First-principles data

Task: estimate the transition-state theory on ωB97M-V//r²SCAN+rVV10 result for tricarbonyl(trimethylenemethane)ruthenium adsorbed on a full inhibitor layer of 1,2,4-triazole (bound by triazole + OH* → C2H2N3* + H2O; 3.4 per nm²), less one molecule per cell, on amorphous SiO2 with 4.1 OH per 100 Å² of surface (1.45 nm² cell, gas at 10 Pa) (remark: not checked against measurements; one patch of a glass that a learned potential made; the slab has a lower form; with estimated vibrations).
Answer: base-10 logarithm of the equilibrium fractional coverage of the intact adsorbate at 250 °C, without reactions -7.8

Task: estimate the transition-state theory on optB88-vdW//r²SCAN+rVV10 result for Hf(NO3)4 adsorbed on a full inhibitor layer of acetylacetone (enol) (bound by Hacac → C5H7O2* + ½ H2; 2.7 per nm²) on bare W(110) surface (1.48 nm² cell, gas at 10 Pa) (remark: not checked against measurements; with estimated vibrations).
Answer: base-10 logarithm of the equilibrium fractional coverage of the intact adsorbate at 250 °C, without reactions -5.0

Q: What does transition-state theory on r²SCAN+rVV10 give for trimethylamine adsorbed on pristine (100) surface of TiN (1.16 nm² cell, gas at 10 Pa) (remark: not checked against measurements)?
A: The base-10 logarithm of the equilibrium fractional coverage of the intact adsorbate at 250 °C, without reactions is -2.8.

Task: estimate the transition-state theory on r²SCAN+rVV10 result for tricarbonyl(trimethylenemethane)ruthenium adsorbed on a full inhibitor layer of bis(dimethylamino)dimethylsilane (bound by SiMe2(NMe2)2 + H* → SiC4H12N* + C2H7N; 1.9 per nm²), less one molecule per cell, on disordered RuO2/Ru(0001) with 3.8 OH nm⁻², a stand-in for ruthenium's native oxide (1.57 nm² cell, gas at 10 Pa) (remark: not checked against measurements; one patch of a glass that a learned potential made; with estimated vibrations).
Answer: base-10 logarithm of the equilibrium fractional coverage of the intact adsorbate at 250 °C, without reactions -5.6

Task: estimate the transition-state theory on optB88-vdW//r²SCAN+rVV10 result for RuO4 adsorbed on a full inhibitor layer of isopropanol (bound by iPrOH → C3H7O* + ½ H2; 3.8 per nm²), less one molecule per cell, on bare Ru(0001) surface (1.57 nm² cell, gas at 10 Pa) (remark: not checked against measurements; with estimated vibrations).
Answer: base-10 logarithm of the equilibrium fractional coverage of the intact adsorbate at 250 °C, without reactions 0.0

Task: estimate the transition-state theory on ωB97M-V//r²SCAN+rVV10 result for tricarbonyl(trimethylenemethane)ruthenium adsorbed on a full inhibitor layer of aniline (bound by aniline + OH* → C6H6N* + H2O; 4.5 per nm²) on amorphous Al2O3 with 7.2 OH per 100 Å² of surface (1.11 nm² cell, gas at 10 Pa) (remark: not checked against measurements; one patch of a glass that a learned potential made; the slab has a lower form; with estimated vibrations).
Answer: base-10 logarithm of the equilibrium fractional coverage of the intact adsorbate at 250 °C, without reactions -9.4

Q: What does transition-state theory on rev-vdW-DF2//r²SCAN+rVV10 give for tetrakis(dimethylamido)hafnium adsorbed on a full inhibitor layer of dichlorodimethylsilane (bound by SiMe2Cl2 + H* → SiC2H6Cl* + HCl; 2.6 per nm²), less one molecule per cell, on a-Si3N4 slab terminated by NH2 (4.3 nm⁻²) and NH (4.3 nm⁻²) (1.16 nm² cell, gas at 10 Pa) (remark: not checked against measurements; one patch of a glass that a learned potential made; the slab has a lower form; with estimated vibrations)?
A: The base-10 logarithm of the equilibrium fractional coverage of the intact adsorbate at 250 °C, without reactions is -8.7.

Q: What does transition-state theory on rev-vdW-DF2//r²SCAN+rVV10 give for (cyclopentadienyl)tris(dimethylamido)hafnium adsorbed on bare Mo(110) (1.12 nm² cell, gas at 10 Pa) (remark: this method missed its lab check on desorption)?
A: The base-10 logarithm of the equilibrium fractional coverage of the intact adsorbate at 250 °C, without reactions is 0.0.

Task: estimate the transition-state theory on r²SCAN+rVV10 result for bis(cyclopentadienyl)ruthenium adsorbed on a full inhibitor layer of butylphosphonic acid (bound by BuPO3H2 → PC4H10O3* + ½ H2; 5.4 per nm²), less one molecule per cell, on bare Cu(111) surface (1.48 nm² cell, gas at 10 Pa) (remark: not checked against measurements; the reference layer relaxed to a lower form; with estimated vibrations).
Answer: base-10 logarithm of the equilibrium fractional coverage of the intact adsorbate at 250 °C, without reactions -8.3

Task: estimate the transition-state theory on optB88-vdW//r²SCAN+rVV10 result for HfI4 adsorbed on a full inhibitor layer of butanethiol (bound by BuSH + OH* → C4H9S* + H2O; 3.3 per nm²) on amorphous HfO2 with 6.7 OH per 100 Å² of surface (1.19 nm² cell, gas at 10 Pa) (remark: not checked against measurements; one patch of a glass that a learned potential made; with estimated vibrations).
Answer: base-10 logarithm of the equilibrium fractional coverage of the intact adsorbate at 250 °C, without reactions -2.8

Task: estimate the transition-state theory on rev-vdW-DF2//r²SCAN+rVV10 result for HfCl4 adsorbed on a full inhibitor layer of butylphosphonic acid (bound by BuPO3H2 + OH* → PC4H10O3* + H2O; 5.6 per nm²) on Cu2O(100) with a bridging OH density of 5.6 nm⁻², as a model of the native oxide on Cu (1.43 nm² cell, gas at 10 Pa) (remark: not checked against measurements; with estimated vibrations).
Answer: base-10 logarithm of the equilibrium fractional coverage of the intact adsorbate at 250 °C, without reactions -10.9

Task: estimate the transition-state theory on rev-vdW-DF2//r²SCAN+rVV10 result for HfCl4 adsorbed on a full inhibitor layer of acetic acid (bound by AcOH → C2H3O2* + ½ H2; 6.8 per nm²), less one molecule per cell, on bare Co(0001) surface (1.47 nm² cell, gas at 10 Pa) (remark: not checked against measurements; the inhibitors move aside, over an unknown barrier; with estimated vibrations).
Answer: base-10 logarithm of the equilibrium fractional coverage of the intact adsorbate at 250 °C, without reactions 0.0

Task: estimate the transition-state theory on r²SCAN+rVV10 result for MoO2Cl2 adsorbed on 4H-SiC(0001) with each outermost Si atom capped by a single OH (0.98 nm² cell, gas at 10 Pa) (remark: not checked against measurements; on the hexagonally stacked one of this polytype's two terraces).
Answer: base-10 logarithm of the equilibrium fractional coverage of the intact adsorbate at 250 °C, without reactions -8.9